DFT results

Cu$_{2}$SnTe$_{3}$ (space group Imm2) by r2SCAN+SOC -> D(E) averaged from about 0.2 eV below to about 0.2 eV above E$_{F}$ 0.093 states/eV per atom
SrPtGa (space group P$\bar{6}$m2) by vdW-DF-C09 -> formation energy per atom -0.81 eV/atom